Simulation summary

[SevenNet-0 (machine-learned potential)] monoclinic Au2AsPO8 (space group C2): formation enthalpy = -1.04 eV/atom
[PET-OMat-S (machine-learned potential)] rhombohedral ordered In0.25Al0.75P0.5Sb0.5 (space group R3m): Hill shear modulus = 30.93 GPa, Young's modulus (Voigt–Reuss–Hill average) = 78.35 GPa, elastic stiffness constant C11 = 101.0 GPa, elastic stiffness constant C12 = 34.95 GPa, elastic stiffness constant C13 = 29.11 GPa, elastic stiffness constant C33 = 115.9 GPa
[r²SCAN] cubic NiCo (space group Pm-3m) (remark: without LO-TO splitting): highest Γ-point phonon frequency = 253 cm^-1
[vdW-DF] rhombohedral MgSc2O (space group R-3m): formation enthalpy = -1.57 eV/atom